Simulation summary

Crystal; Symmetry; Theory; Result
Sr2TiRuO6; #123; r²SCAN; magnetic moment 0.20 μB/atom
cubic Rb2MnF6; -; HSEsol; largest spin moment on one atom 2.894 μB